DFT results

With WC, we obtain for ZnCaPbS₃ (Cmcm, No. 63) (remark: doubtful: it includes the strain energy of another functional's geometry) a ΔEf of -1.11 eV per atom.